First-principles data

HSE06 run on monoclinic HfO2 [P2_1/c], Lu_Hf-Zr_Hf, charge +1, spin 1, about C1 symmetry, nucleus: Hf with 7 O at 2.04 to 2.20 Å, 2.11 Å from the atom with the most spin finished: Voronoi spin population of the atom = -0.017 electrons, spin-up minus spin-down s occupation in the atom's PAW sphere = -0.001 electrons, spin-up minus spin-down p occupation in the atom's PAW sphere = -0.001 electrons, d contribution to the site's PAW-sphere spin magnetisation = -0.018 electrons
r2SCAN on HSE06 geometries run on 3C-SiC [F-43m], Mn on Si's site, 3C polytype, charge 0, spin 3/2, about Cs symmetry, nucleus: Si with 4 C at 1.85 to 1.89 Å, 3.13 Å from the atom with the most spin finished: Voronoi spin population of the atom = 0.026 electrons